Computed values

According to RPBE//r²SCAN+rVV10, the reaction Ga(acac)* + F* + Sn(acac)2(g) → Ga(acac)2* + SnF(acac)(g) at a top Ga atom (originally bonded to 6 F) on GaF3 (01-12) facet at its site of sixfold coordination (2.01 nm² cell) (remark: not checked against measurements; a state may be metastable) has a reaction energy for uptake of the ligand of 0.78 eV. At the ωB97M-V//r²SCAN+rVV10 level, the reaction Al(OiPr)* + F* + iPrOH(g) → Al(OiPr)2* + HF(g) at a top Al atom (originally bonded to 6 F) on 6-fold site of α-AlF3(01-12) (1.92 nm² cell) (remark: not checked against measurements; a state may be metastable) shows a reaction energy for uptake of the ligand of 0.44 eV. At the HSE06-D3(BJ)//r²SCAN+rVV10 level, the reaction Hf(OH)2* + Cl* + H2O(g) → Hf(OH)3* + HCl(g) at a top Hf atom (originally bonded to 4 O and 3 Cl) on surface-chlorinated monoclinic HfO2(-111) (Cl coverage: 9.2 atoms/nm²) (1.31 nm² cell) (remark: not checked against measurements; a state may be metastable; includes the strain of a crowded layer; may include a rearrangement of the surface) shows a reaction energy for uptake of the ligand of 0.10 eV. According to RPBE//r²SCAN+rVV10, the reaction ZrI3* + F* + HI(g) → ZrI4* + HF(g) at the added Zr atom (originally bonded to 6 F) on β-ZrF4(100) with one added ZrF4 unit (1.54 nm² cell) (remark: not checked against measurements) has a reaction energy for uptake of the ligand of 0.67 eV. According to rev-vdW-DF2//r²SCAN+rVV10, the reaction Zr(NH2)2* + F* + NH3(g) → Zr(NH2)3* + HF(g) at a top Zr atom (originally bonded to 6 F; already out on the surface, 6.4 Å from its lattice site) on fluorine-terminated m-ZrO2(-111) with a F surface density of 18.0 nm⁻² (in a rebuilt form of the surface, 1.33 nm² cell) (remark: not checked against measurements; a state may be metastable; includes a rearrangement of the surface; the surface has many rebuilt forms, and lower ones may exist; the surface is metastable, as it has a lower form) has a reaction energy for uptake of the ligand of 0.22 eV. At the rev-vdW-DF2//r²SCAN+rVV10 level, the reaction AlI* + F* + HI(g) → AlI2* + HF(g) at a top Al atom (originally bonded to 3 F and 3 O) on fluorinated (0001)-oriented alpha-phase Al2O3, fluorine areal density 10.2×10¹⁴ cm⁻² (in a rebuilt form of the surface, 1.37 nm² cell) (remark: not checked against measurements; a state may be metastable; the surface has many rebuilt forms, and lower ones may exist) shows a reaction energy for uptake of the ligand of 0.64 eV. According to ωB97M-V//r²SCAN+rVV10, the reaction Hf(NMe2)* + F* + Ga(NMe2)3(g) → Hf(NMe2)2* + GaF(NMe2)2(g) at a top Hf atom (originally bonded to 6 F) on HfOF2 (amorphous) (1.39 nm² cell) (remark: not checked against measurements; one site of one small amorphous model) has a reaction energy for uptake of the ligand of -0.20 eV. At the ωB97M-V//r²SCAN+rVV10 level, the reaction Zr(NMe2)* + F* + HNMe2(g) → Zr(NMe2)2* + HF(g) at a top Zr atom (originally bonded to 6 F) on ZrF4 (amorphous) (1.39 nm² cell) (remark: not checked against measurements; a state may be metastable; one site of one small amorphous model) shows a reaction energy for uptake of the ligand of 1.16 eV. According to RPBE//r²SCAN+rVV10, the reaction Mg(C2H5)* + F* + C2H6(g) → Mg(C2H5)2* + HF(g) at a top Mg atom (originally bonded to 5 F) on (110) MgF2 (1.58 nm² cell) (remark: not checked against measurements) has a reaction energy for uptake of the ligand of 4.19 eV. At the r²SCAN+rVV10 level, the reaction YCl* + F* + SiCl4(g) → YCl2* + SiFCl3(g) at the added Y atom (originally bonded to 6 F) on YF3(010) with a single YF3 unit added (1.66 nm² cell) (remark: not checked against measurements) shows a reaction energy for uptake of the ligand of -0.21 eV. According to HSE06-D3(BJ)//r²SCAN+rVV10, the reaction La(N2H4)* + N2H4(g) → La(N2H4)2* at a top La atom (originally bonded to 8 Cl) on (10-10) LaCl3 (1.96 nm² cell) (remark: not checked against measurements; a state may be metastable) has a reaction energy for uptake of the ligand of -0.76 eV. According to ωB97M-V//r²SCAN+rVV10, the reaction Ga(SCH3)* + Cl* + CH3SH(g) → Ga(SCH3)2* + HCl(g) at a top Ga atom (originally bonded to 3 N and 2 Cl) on GaN(0001) with 0.75 ML Cl (relative to top-layer Ga) (1.05 nm² cell) (remark: not checked against measurements; a state may be metastable; the polar slab has an unscreened field) has a reaction energy for uptake of the ligand of 0.17 eV. According to RPBE//r²SCAN+rVV10, the reaction Sr(CF3COO)* + F* + CF3COOH(g) → Sr(CF3COO)2* + HF(g) at a top Sr atom (originally bonded to 7 F) on (111) SrF2 (1.29 nm² cell) (remark: not checked against measurements) has a reaction energy for uptake of the ligand of 0.45 eV. At the r²SCAN+rVV10 level, the reaction CrCl* + F* + SiCl4(g) → CrCl2* + SiFCl3(g) at a top Cr atom (originally bonded to 5 F) on CrF3(01-12) at its fivefold site (1.27 nm² cell) (remark: not checked against measurements; a state may be metastable) shows a reaction energy for uptake of the ligand of -0.37 eV.